{"formula": "ScBi2S4Br", "sg": "C2/m", "case": "Te substituting for Br, 1 in 6", "xc": "DFT-r2SCAN", "total magnetic moment per cell [Bohr magnetons]": 1, "maximum atom-resolved spin moment [Bohr magnetons]": 0.684}
{"formula": "VNiP", "sg": "P-62m", "case": "neutral Ni vacancy, 27-atom cell", "xc": "DFT (LDA)", "N(E) within ~0.4 eV of E_F [states/eV per atom]": 0.959}
{"formula": "V5Ir(010) surface", "sg": "Cmmm", "case": "6.2 Å thick layer", "xc": "r²SCAN+SOC", "work function φ [eV]": 4.77}
{"formula": "Bi5S7", "sg": "C2/m", "case": "neutral V_S defect (site 2 of 4), simulation box of 36 atoms", "xc": "DFT-r2SCAN", "avg. 1NN radial relaxation around the defect (+ outward, − inward) [Å]": -0.580, "largest displacement magnitude among host-lattice atoms [Å]": 1.865}
{"formula": "Ti2Rh", "sg": "I4/mmm", "xc": "r²SCAN+D3(BJ)-ATM", "V/N [A^3/atom]": 15.1}
{"formula": "Y3TiGa12", "sg": "P4/mmm", "case": "neutral V_Ga defect (site 2 of 5), 32-atom cell, chemical potentials of the pure elements", "xc": "SevenNet-l3i5 (machine-learned potential)", "formation enthalpy [eV]": 0.48}
{"formula": "TaMoN", "sg": "R3m", "xc": "DFT-r2SCAN", "length of lattice vector a [Å]": 2.933, "unit-cell parameter c [Å]": 15.29, "mass per unit volume [g/cm³]": 12.73, "mean nearest-neighbour (NN) spacing [Å]": 2.155, "minimum interatomic distance [Å]": 2.140}
{"formula": "zinc-blende ZnS", "sg": "F-43m", "case": "Be substituting for Zn, 1 in 16", "xc": "DFT-HSE06", "computed widest DOS gap near the Fermi level E_F [eV]": 3.533, "computed energy gap between occupied and unoccupied states [eV]": 3.533, "lab value": "undoped ZnS (sphalerite, F-43m): band gap 3.54 eV (298 K)"}
{"formula": "Tl2ZrBr6", "sg": "R-3", "xc": "DFT (LDA)", "computed widest DOS gap near the Fermi level E_F [eV]": 2.408, "computed energy gap between occupied and unoccupied states [eV]": 2.408}
{"formula": "Zr5MnSb2(100) surface", "sg": "I4/mcm", "case": "11.0 Å thick layer", "xc": "DFT-PBEsol", "net magnetization [μB/atom]": 0.07}
{"formula": "Hf3Ge3N8", "sg": "C2", "case": "Al substituting for Ge (site 1 of 2), 1 in 6", "xc": "AM05", "total magnetic moment per cell [Bohr magnetons]": 0.934, "maximum atom-resolved spin moment [Bohr magnetons]": 0.114}
{"formula": "LiAg2SbSe4", "sg": "I-4", "case": "Cd_Ag defect (site 2 of 2), 1/8 substitution", "xc": "DFT-HSE06", "computed energy gap between occupied and unoccupied states [eV]": 0.000}
{"formula": "ZnGa4Al5", "sg": "P2/m", "xc": "DFT-r2SCAN", "N(E) within ~0.2 eV of E_F [states/eV per atom]": 0.381}
{"formula": "InAl2NAs2", "sg": "I-4m2", "case": "neutral N vacancy, 30-atom cell", "xc": "DFT (LDA)", "remark": "doubtful", "total magnetic moment per cell [Bohr magnetons]": 0.000, "maximum atom-resolved spin moment [Bohr magnetons]": 0.000}
{"formula": "orthorhombic copper cadmium germanium selenide", "xc": "DFT-HSE06", "computed VBM–CBM gap [eV]": 0.99, "lab value": "band gap 1.2 eV (wurtz-stannite, 300 K, direct)"}
{"formula": "SnFBr", "sg": "P21/m", "case": "isolated sheet, 2L", "xc": "DFT (LDA)", "remark": "doubtful: the cells may differ in a second way, such as a distortion that only some of them made, so their differences needn't come from the stated change", "IP [eV]": 5.74}
{"formula": "BaCaAu10", "sg": "Pmmm", "case": "neutral Au_i defect, simulation box of 24 atoms", "xc": "DFT-HSE06", "N(E) within ~0.4 eV of E_F [states/eV per atom]": 0.288}
{"formula": "Ca2RhNiGe2", "sg": "P-4m2", "case": "Ag_Rh defect, 1/4 substitution", "xc": "DFT-r2SCAN", "substitutional energy [eV]": 1.29}
{"formula": "Al4PAs3", "sg": "I-42m", "xc": "DFT-HSE06", "computed widest DOS gap near the Fermi level E_F [eV]": 2.014, "computed energy gap between occupied and unoccupied states [eV]": 2.014}
{"formula": "Zr2Pt3NiSi4", "sg": "P-4m2", "xc": "DFT-r2SCAN", "length of lattice vector a [Å]": 3.835, "unit-cell parameter c [Å]": 10.59}
{"formula": "Zr3Ta2Ti3Si8", "sg": "Pm", "xc": "rMS-RPBEl", "N(E) within ~0.4 eV of E_F [states/eV per atom]": 0.465}
{"formula": "NiV2Se6", "sg": "C2/m", "case": "Sn substituting for V, 1 in 6", "xc": "MS-B86bl", "N(E) within ~0.4 eV of E_F [states/eV per atom]": 0.394}
{"formula": "LaCu4Ga6", "sg": "P-6m2", "case": "neutral V_Cu defect (9-fold site), simulation box of 33 atoms", "xc": "DFT-PBEsol", "N(E) within ~0.4 eV of E_F [states/eV per atom]": 0.345}
{"formula": "Y2Sc2CSb2(100) surface", "sg": "I4/mmm", "case": "4.4 Å thick layer", "xc": "DFT-PBEsol", "N(E) within ~0.2 eV of E_F [states/eV per atom]": 1.235}